(110)-oriented Cd2GeSiP4 surface (space group #82), P termination above CdSi, from the bulk band edges | HSE06 | electron affinity: 3.66 eV